Simulation summary

* rhombohedral RbSbTe$_{2}$ (R3m): GGA-PBEsol θ$_{D}$^el 168.2 K
* rhombohedral ScBS$_{3}$ (R$\bar{3}$c): GGA-PBEsol conduction-band effective mass 0.79 mₑ
* CsMg4P2As (P4/mmm): SG4 second-order elastic constant C$_{13}$ 11.07 GPa, second-order elastic constant C$_{33}$ 41.51 GPa, second-order elastic constant C$_{44}$ 10.84 GPa, Poisson's ratio (Voigt–Reuss–Hill average) 0.227, polycrystalline longitudinal sound velocity 4.313 km/s, transverse elastic wave velocity in the polycrystal 2.562 km/s
* monoclinic Mg$_{6}$SSe$_{2}$Te$_{3}$ (Pm): r²SCAN+rVV10 average volume per atom 28.8 Å³ per atom
* triclinic ordered HfS$_{2}$Br$_{0.5}$Cl$_{1.5}$ (P1): rVV10 average volume per atom 24.3 Å³ per atom
* monoclinic K$_{2}$GaBiO$_{4}$ (P2/m): HISS+SOC (remark: doubtful) reciprocal of the direction-averaged inverse hole effective mass 0.956 mₑ
* ErFe2Si2 (I4/mmm, No. 139): r²SCAN (remark: doubtful: the cell isn't fully relaxed) average volume per atom 14.8 Å³ per atom
* Hg3Zn2Te5 (I-4m2), +2.4% uniaxial strain along [001], other dimensions held: Stillinger-Weber (force field) (remark: without LO-TO splitting) top zone-centre optical mode 254 1/cm
* monoclinic Ba$_{5}$SrS$_{2}$Se$_{4}$ (C2/m): r²SCAN+D4 (remark: doubtful: it includes the strain energy of another functional's geometry) E$_{f}$ -2.41 eV atom⁻¹
* trigonal Rh$_{2}$In$_{3}$ (P$\bar{3}$m1): GGA-PBEsol density of states within about 0.2 eV of the Fermi energy 0.643 states/eV per atom, Hill shear modulus 47.74 GPa, isotropic Young's modulus in the Voigt–Reuss–Hill (VRH) scheme 127.8 GPa, second-order elastic constant C$_{11}$ 197.3 GPa, second-order elastic constant C$_{12}$ 101.8 GPa, second-order elastic constant C$_{13}$ 86.96 GPa
* orthorhombic ordered SiSe$_{1.5}$S$_{0.5}$ (Fmm2): HISS (remark: doubtful: it relaxed to a cell whose proportions differ from the given one's by over 8%) calculated bandgap 0.00 eV
* orthorhombic K$_{3}$NbO$_{4}$ (Imm2): DFT-LDA average volume per atom 20.1 Å³ per atom
* tetragonal Hf$_{5}$NbAu$_{2}$ (P$\bar{4}$m2): PET-OMAD-S (machine-learned potential) average volume per atom 19.3 Å³ per atom
* tetragonal Pt$_{2}$Ag$_{2}$Zn (I4/mmm): GGA-PBEsol calculated bandgap 0.00 eV
* hexagonal ZrO, +1.8% shear strain between [0001] and [1-100]: GGA-PBEsol density of states within about 0.2 eV of the Fermi energy 0.053 states/eV per atom, E$_{strained}$ − E$_{unstrained}$ 1.810 meV/atom, shear stress τ 2.551 GPa
* tetragonal ordered Hf$_{0.25}$Zr$_{0.5}$Ti$_{0.25}$O$_{2}$ (I$\bar{4}$2m), +1% biaxial strain in the (001) plane: r²SCAN (remark: without LO-TO splitting) top zone-centre optical mode 738 1/cm
* Mg5SSeTe3 (R3m), -0.8% uniaxial strain along [0001]: PET-MAD-S 1.6+D3(BJ) (machine-learned potential) average volume per atom 29.1 Å³ per atom
* orthorhombic SrPdPt$_{2}$O$_{6}$ (Cmmm): SevenNet-0 (machine-learned potential) (remark: without LO-TO splitting) top zone-centre optical mode 634 1/cm
* marcasite-type RuN$_{2}$, +4.5% uniaxial strain along [001]: r²SCAN (remark: doubtful: the average over energy may be far from the value at the Fermi level itself, and can even change the other way) density of states within about 0.2 eV of the Fermi energy 0.396 states/eV per atom
* rhombohedral Al$_{3}$B$_{2}$P$_{5}$ (R3m): GGA-PBEsol second-order elastic constant C$_{13}$ 54.38 GPa, second-order elastic constant C$_{33}$ 255.3 GPa, second-order elastic constant C$_{44}$ 49.62 GPa, Poisson's ratio (Voigt–Reuss–Hill average) 0.253, Vickers hardness (empirical model) 9.078 GPa, polycrystalline longitudinal sound velocity 8.453 km/s
* CdZn3W4O16 (P2): LMBJ calculated E$_{g}$ (direct) 4.275 eV
* monoclinic CdSn$_{2}$I$_{6}$ (C2/m), -0.5% uniaxial strain along [100]: HISS calculated E$_{g}$ (direct) 2.752 eV
* Sc3TaO7 (C2221): SevenNet-l3i5 (machine-learned potential) frequency of the lowest Γ-point optical mode (negative values denote imaginary frequencies) -80.78 1/cm
* rhombohedral ordered Sn$_{0.2}$Ge$_{0.8}$S$_{0.2}$Se$_{0.8}$ (R3m), -3% uniaxial strain along [0001]: SevenNet-l3i5 (machine-learned potential) (remark: without LO-TO splitting) top zone-centre optical mode 250 1/cm